DFT results

r2SCAN+rVV10 predicts that Y4RhTe3 (P2/c) has an average volume per atom of 28.3 Å3/atom.